{"compound": "(211) W₂₄Mo₇Si surface", "space_group": "Fm3̄m", "method": "r²SCAN", "specific surface energy [J/m²]": 3.5}
{"compound": "(111̄) Bi₄MnFe₃O₁₂ surface", "space_group": "P1", "method": "r²SCAN", "specific surface energy [J/m²]": 0.7}
{"compound": "RuZn16Sn15As24N8", "space_group": "P1", "system": "(121) surface", "method": "r²SCAN", "remark": "perhaps lowered by a distortion", "specific surface energy [J/m²]": 0.7}
{"compound": "(0001) Li₂CuIn₂ surface", "space_group": "R3̄m", "method": "r²SCAN", "specific surface energy [J/m²]": 0.5}